{"compound": "Si2ON2 (disilicon dinitride oxide)", "space_group": "Cmc2_1", "system": "gold incorporated on the silicon sublattice", "method": "r²SCAN with HSE06 band edges", "remark": "spin-orbit coupling matters here, and is left out; less sure for a partly filled d or f shell; an unsure finite-size correction; the host's gap may be too narrow", "E(2-/3-) - E_VBM [eV]": 4.34, "E_CBM - E(2-/3-) [eV]": 2.27, "E(3-/5-) - E_VBM [eV]": 6.13, "E_CBM - E(3-/5-) [eV]": 0.48}
{"compound": "lone Ti adatom on free-standing phosphorene-like (puckered) monolayer SnS", "method": "DFT-HSE06", "remark": "the same atoms are lower as another defect; such values missed their lab check", "E(+/-) - E_VBM [eV]": 1.26, "E_CBM - E(+/-) [eV]": 0.97, "(+1/-1) charge transition level relative to the vacuum level [eV]": -3.95}
{"compound": "α-aluminum fluoride", "space_group": "R-3c", "system": "arsenic incorporated on the fluorine sublattice", "method": "G₀W₀@r²SCAN + r²SCAN relaxation energies", "remark": "the host's gap may be too narrow; not converged with the cell's size; not checked against measurements", "E(+/0) - E_VBM [eV]": 7.33, "acceptor ionization energy (0/-) [eV]": 9.30, "E(-/2-) - E_VBM [eV]": 11.42}
{"compound": "freestanding GaTe monolayer with two adjacent Te vacancies in the same Te plane", "method": "rev-vdW-DF2", "remark": "such values missed their lab check", "E(-/2-) - E_VBM [eV]": 1.64, "E_CBM - E(-/2-) [eV]": -0.18, "(-1/-2) charge transition level relative to the vacuum level [eV]": -3.86}
{"compound": "rutile titanium dioxide", "space_group": "P4_2/mnm", "system": "fluorine incorporated on the oxygen sublattice", "method": "DFT-HSE06", "remark": "the host's gap is unsure; this method missed its lab check", "E(+/0) - E_VBM [eV]": 3.21, "donor ionization energy (+/0) [eV]": 0.20}
{"compound": "alpha-quartz SiO2", "space_group": "P3221", "system": "P on Si's site, net spin 1 μB at charge 0 and 0 μB at charge -1, in a metastable form at charge 0", "method": "DFT-r2SCAN", "remark": "one charge is never the lowest (negative U); this method missed its lab check", "acceptor ionization energy (0/-) [eV]": 4.51, "E_CBM - E(0/-) [eV]": 2.10}
{"compound": "HfZrO4 (HZO)", "space_group": "P-1", "system": "boron incorporated on the oxygen sublattice, an ordered alloy, on the 2i site with 1 Hf + 2 Zr + 1 O neighbours at a mean 2.20 Å", "method": "G₀W₀@r²SCAN + r²SCAN relaxation energies", "remark": "the host's gap may be too narrow; not converged with the cell's size; not checked against measurements", "E(3+/+) - E_VBM [eV]": 3.74}
{"compound": "CuAu-I GaAlAs2", "system": "silicon incorporated on the gallium sublattice, an ordered alloy", "method": "DFT-HSE06", "remark": "a less sure level; may be too deep; this method missed its lab check", "E(+/0) - E_VBM [eV]": 1.75, "donor ionization energy (+/0) [eV]": 0.10}
{"compound": "ferroelectric lithium niobate", "system": "zirconium incorporated on the niobium sublattice", "method": "DFT-HSE06", "remark": "less sure for a partly filled d or f shell; the host's gap is unsure", "E(3+/-) - E_VBM [eV]": 1.25, "E_CBM - E(3+/-) [eV]": 3.98}
{"compound": "wurtzite beryllium oxide", "system": "phosphorus incorporated on the beryllium sublattice", "method": "r²SCAN with HSE06 band edges", "remark": "an unsure finite-size correction; the host's gap may be too narrow", "E(3+/+) - E_VBM [eV]": 4.58, "E_CBM - E(3+/+) [eV]": 4.98, "E(2-/3-) - E_VBM [eV]": 7.30, "E_CBM - E(2-/3-) [eV]": 2.27}
{"compound": "rhombohedral molybdenum disulfide", "system": "interstitial ruthenium", "method": "DD-RSH-CAM", "remark": "a lower state may be missing; less sure for a partly filled d or f shell; a charge may not be stable; this method missed its lab check", "E(-/2-) - E_VBM [eV]": 1.18, "E_CBM - E(-/2-) [eV]": 0.20}
{"compound": "an adatom of Sb on free-standing monolayer 1T-ZrSe2", "method": "r²SCAN+rVV10", "remark": "such values missed their lab check", "E(2+/+) - E_VBM [eV]": 0.05, "E_CBM - E(2+/+) [eV]": 0.79, "(+2/+1) charge transition level relative to the vacuum level [eV]": -5.94, "E(+/0) - E_VBM [eV]": 0.67, "donor ionization energy (+/0) [eV]": 0.17, "(+1/0) charge transition level relative to the vacuum level [eV]": -5.32}
{"compound": "ZnInGaO4 (indium gallium zinc oxide)", "space_group": "R3m", "system": "hafnium incorporated on the indium sublattice", "method": "r²SCAN with HSE06 band edges + a hydrogenic model with r²SCAN's band mass", "remark": "spin-orbit coupling matters here, and is left out; less sure for a partly filled d or f shell; the host's gap may be too narrow; this method missed its lab check", "E(+/0) - E_VBM [eV]": 3.00, "donor ionization energy (+/0) [eV]": 0.03}
{"compound": "α-gallium oxide", "system": "interstitial tungsten", "method": "G₀W₀@r²SCAN + r²SCAN relaxation energies", "remark": "a lower state may be missing; spin-orbit coupling matters here, and is left out; less sure for a partly filled d or f shell; an unsure finite-size correction; the host's gap may be too narrow; not converged with the cell's size; not checked against measurements", "E(6+/5+) - E_VBM [eV]": 2.29, "E(5+/4+) - E_VBM [eV]": 2.59}
{"compound": "h-boron nitride", "system": "iron incorporated on the boron sublattice", "method": "DFT-HSE06", "remark": "less sure for a partly filled d or f shell; the host's gap may be too narrow; this method missed its lab check", "E(+/0) - E_VBM [eV]": 0.69, "donor ionization energy (+/0) [eV]": 4.83, "acceptor ionization energy (0/-) [eV]": 3.68, "E_CBM - E(0/-) [eV]": 1.83}
{"compound": "As_S in free-standing monolayer 1T-HfS2", "method": "DFT-HSE06", "remark": "such values missed their lab check", "E(2+/+) - E_VBM [eV]": 0.52, "E_CBM - E(2+/+) [eV]": 1.67, "(+2/+1) charge transition level relative to the vacuum level [eV]": -6.54, "E(+/0) - E_VBM [eV]": 0.87, "donor ionization energy (+/0) [eV]": 1.31, "(+1/0) charge transition level relative to the vacuum level [eV]": -6.19}